Compound	Theory	Result
Pm-3m FeNi3(100)/P4_2/nmc HfO2(001)	r²SCAN+rVV10	shortest distance across 1.98 Å; interface dipole 0.28 eV
I4_1/amd WB(001)/F-43m LiAlGe(110)	r²SCAN+rVV10	shortest distance across 2.13 Å; interface dipole 0.94 eV
R-3 La4Ti3O12(10-14) on Cmc21 SrBi2Ta2O9(100)	r²SCAN+rVV10	shortest distance across 2.09 Å; interface dipole -1.73 eV
I4/mmm Pt2Si(112)/P2_1/c LaVO4(010)	r²SCAN+rVV10	shortest distance across 1.69 Å; interface dipole 0.83 eV
F-43m NiMnSb(111)/Fm-3m SrF2(111)	r²SCAN+rVV10	shortest distance across 2.07 Å; interface dipole 1.21 eV
P6_3/mmc Hf3Al3C5(0001)/P-3m1 La2O3(0001)	r²SCAN+rVV10	shortest distance across 1.83 Å; interface dipole 1.30 eV
Pnma SrCO3(101)/R-3c LaAlO3(01-12)	r²SCAN+rVV10	shortest distance across 2.27 Å
Immm V3B4(001)/P-3m1 MgBe2N2(0001)	r²SCAN+rVV10	shortest distance across 2.14 Å; interface dipole 1.11 eV